| Formula | Symmetry | System | Method | Remark | Result |
|---|---|---|---|---|---|
| Lu2PbO4 | Cmcm | - | MACE-MPA-0 (machine-learned potential) | - | volume 14.7 Å³ per atom |
| MgSn2HgSe4 | P2/m | - | TASK | - | mean density of states in a window of roughly ±0.2 eV centred on EF 0.184 states/eV per atom |
| NbB3 | R-3m | - | r2SCAN meta-GGA | - | ΔEf -0.43 eV per atom |
| InLa3Mg2 | Cmmm | - | PET-OMat-S (machine-learned potential) | - | incompressibility 36 GPa |
| CuPdSc | Cmcm | - | r2SCAN meta-GGA | - | mean density of states in a window of roughly ±0.2 eV centred on EF 0.670 states/eV per atom; ħω_p (directional average) 4.626 eV; ρ0λ averaged over transport directions 12.04 10⁻¹⁶ Ω m² |
| Au2PdCuIn2 | P-4m2 | - | r2SCAN-L | - | mean density of states in a window of roughly ±0.2 eV centred on EF 0.341 states/eV per atom |
| Mo2PtS6 | C2/m | on the lattice of Sn2PtS6 | rVV10 | without LO-TO splitting | ω_max(Γ) 364 cm-1 |
| AuBa2 | P-3m1 | - | r2SCAN meta-GGA | - | min. optical phonon freq. at Γ (imag. as negative) 57.84 cm-1 |
| AlLaLi2O4 | I-42m | +1.6% isotropic strain within the (110) plane | GGA-PBEsol | - | min. optical phonon freq. at Γ (imag. as negative) 164.8 cm-1; ε∞ (isotropic average) 3.836; orientationally averaged refractive index in the long-wavelength limit 1.959 |
| BaSrRuCdO6 | Cm | - | AM05 | - | mean density of states in a window of roughly ±0.4 eV centred on EF 0.422 states/eV per atom; near-EF spin polarization 67.16 %; maximum spin magnetic moment on a single atom 1.234 Bohr magnetons |
| ordered HfZn0.5Cd0.5 | P4/mmm | - | optB88-vdW | doubtful: the average over energy may be far from the value at the Fermi level itself, and can even change the other way | mean density of states in a window of roughly ±0.2 eV centred on EF 0.919 states/eV per atom |
| Ti2PtPd | P4/mmm | - | MS-PBEl | - | ΔEf -0.81 eV per atom |